DFT results

## beta-Ga2O3, Zn at the Ga position complexed with N at the O position
r²SCAN results
remark: N_O–Zn_Ga(+1) is lower with its parts further apart; N_O–Zn_Ga(+1) has rearranged away from the named sites; the host may rearrange around N_O–Zn_Ga(+1)
ε(2+/+) − E_v: 0.80 eV
ε(+/0) − E_v: 0.64 eV

## NaHf2(AsO4)3 (R-3c, rhombohedral), F at the O position, 36f site at (0.02, 0.18, 0.92)
r2SCAN with HSE06 band edges results
remark: further charges may be stable
ε(+/-) − E_v: 3.06 eV
E_c − ε(+/-): 3.14 eV

## Mg4P6N12S (I-43m, cubic), N vacancy
HSE results
ε(-/2-) − E_v: 6.28 eV
E_c − ε(-/2-): 0.07 eV

## MgCdTe2 (R3m, rhombohedral), Cd-on-Te antisite defect, 3a position with (x, y, z) = (0, 0, 0.88)
HSE results
ε(2+/+) − E_v: 1.16 eV
E_c − ε(2+/+): 1.06 eV
ε(+/0) − E_v: 1.22 eV
E_c − ε(+/0): 1.00 eV
ε(0/-) − E_v: 2.05 eV
E_c − ε(0/-): 0.17 eV